First-principles data

GGA-PBEsol gives the band of the wag of SiH2 bonded to Ge and Si (one mode per cell) at the reacting site after the step Si2H6(g) → Si2H5* + H* (at the two atoms of one dimer (bare Si and bare Ge)) on Si(001)-(2×1) surface terminated with hydrogen except at the reaction site (A_cell = 2.4 nm²) (remark: not checked against measurements; the product may have lower forms; rough, from few k-points) an integrated IR absorption intensity per cell, summed over both in-plane polarisations of 210 km/mol. rev-vdW-DF2 predicts that the band of the antisymmetric C-H stretch of CH3 bonded to N (2 modes per cell) at the reacting site after the step N-H* + SiMe3(NMe2) → N-SiMe2(NMe2)* + CH4 on β-Si3N4(0001) with 6.0 NH2 and 6.0 NH per nm² (1.5 nm² cell) (remark: not checked against measurements; the product may have lower forms) has an out-of-plane IR intensity per cell of 4.5 km/mol. rev-vdW-DF2 predicts that the band of the Si-O stretch of O bonded to Mo and Si (one mode per cell) at the reacting site after the step O-H* + Mo(NtBu)2(NMe2)2 → O-Mo(NtBu)2(NMe2)* + HNMe2 on α-cristobalite SiO2(101) surface with 4.9 single silanol groups per nm² (A_cell = 1.6 nm²) (remark: not checked against measurements; the product may have lower forms) has an out-of-plane IR intensity per cell of 140 km/mol. GGA-PBEsol predicts that the band of the bend of OH bonded to two Al (the 3rd highest in wavenumber of 3 such; one mode per cell) at the reacting site before the step O-H* + SiMe3(NMe2) → O-SiMe3* + HNMe2 on hydroxylated α-Al2O3(0001), with 15.3 bridging OH per nm² (1.4 nm² cell) (remark: not checked against measurements; less sure, as it couples to atoms that were held) has an out-of-plane IR intensity per cell of 7.6 km/mol. rev-vdW-DF2 predicts that the band of the O-H stretch of hydrogen-bonded OH bonded to two Hf (the lower in wavenumber of 2 such; one mode per cell) at the reacting site after the step O-H* + WF6 → O-WF5* + HF on hydroxylated (-111) surface of monoclinic HfO2 with 2.3 terminal OH/nm² and 2.3 bridging OH/nm² (A_cell = 1.3 nm²) (remark: not checked against measurements; the product may have lower forms) has an out-of-plane IR intensity per cell of 24 km/mol.